Calculated properties

[RPA@r2SCAN] Cu2NiAl2B2 (Cmmm) (remark: doubtful: it includes the strain energy of another functional's geometry): formation energy = 0.0 eV/atom
[SevenNet-l3i5 (machine-learned potential)] VW₃ (Immm): formation energy = -0.1 eV/atom
[MACE-MPA-0 (machine-learned potential)] PdCuPTe₂ (Cmc2₁): formation energy = -0.1 eV/atom
[HSE06] AuAg₂In₄ (C2/m): formation energy = -0.1 eV/atom
[r²SCAN] InSbF6 (C2/m): formation energy = -2.6 eV/atom
[MS0] KNa₂AgO₂ (I4/mmm): formation energy = -1.1 eV/atom
[MACE-MPA-0 (machine-learned potential)] MnCuGa₂ (P4/mmm): formation energy = -0.1 eV/atom
[MACE-MPA-0 (machine-learned potential)] La2Ni4GaSi3 (P-4m2): formation energy = -0.7 eV/atom
[HSE06] HfSiC₂ (P-4m2): formation energy = 0.0 eV/atom
[MS2] Cs₂InBiI₆ (R-3) (remark: doubtful: it includes the strain energy of another functional's geometry): formation energy = -1.1 eV/atom
[OFR2] ζ-Mn₂N (remark: doubtful: it includes the strain energy of another functional's geometry): formation energy = -0.4 eV/atom
[PET-MAD-S 1.6+D3(BJ) (machine-learned potential)] BaBiBS4 (C2/m): formation energy = -1.2 eV/atom
[PET-OMat-S (machine-learned potential)] PbHg₂SSe₂ (P3m1): formation energy = -0.2 eV/atom
[rVV10] LiSc₄Ru₂ (R-3m) (remark: doubtful: it includes the strain energy of another functional's geometry): formation energy = -0.3 eV/atom
[HSE06] Pb4Ge7C5 (Pm) (remark: doubtful: it includes the strain energy of another functional's geometry): formation energy = 0.7 eV/atom
[PBEsol] Ru₄CoAl₅ (P4/mmm): formation energy = -0.6 eV/atom